First-principles data

With transition-state theory on HSE06-D3(BJ)//r2SCAN+rVV10 (no better than guessing on published processes), we obtain for the initial uptake of HfCl4 after the inhibitor trimethoxy(propyl)silane (100 Pa; a layer with a one-molecule gap in each cell wherever it stays) on Mo native oxide (a-MoO3 model, OH density 4.1 nm⁻²) versus a-SiO2 (OH density 4.1 nm⁻²) (precursor gas at 10 Pa) (remark: r2SCAN+rVV10 missed its lab check on sticking probabilities; first steps on ideal surfaces, not a film's selectivity; one patch of a glass that a learned potential made; the slab has a lower form; this approach missed its lab check on selectivity; uptake on oxidised Mo is rough) a log10 of the uptake rate on oxidised Mo over that on SiO2 at 150 °C of -0.2, a log10 of the uptake rate on oxidised Mo over that on SiO2 at 250 °C of -0.4 and a log10 of the uptake rate on oxidised Mo over that on SiO2 at 350 °C of -0.7.